[optB88-vdW on rev-vdW-DF2 geometries] clean Cu(110), ordered monolayer of the phosphonic acid C18H39O3P (R-PO(OH)2 → RPO3H* + ½ H2, R = octadecyl) (remark: not checked against measurements; a thicker slab binds a little more weakly; a small difference, which magnifies errors): reaction energy ΔEr per molecule inserted into the monolayer (from 3.19 to 3.72 molecules/nm², negative if downhill) = -5.1 eV, reaction energy ΔEr per molecule inserted into the monolayer (from 3.72 to 4.46 molecules/nm², negative if downhill) = -5.1 eV
[rev-vdW-DF2] pristine NiAl(110), ordered monolayer of the thiol C18H38S (R-SH → RS* + ½ H2, R = octadecyl) (remark: not checked against measurements; a small difference, which magnifies errors): reaction energy ΔEr per molecule inserted into the monolayer (from 3.46 to 4.33 molecules/nm², negative if downhill) = -2.5 eV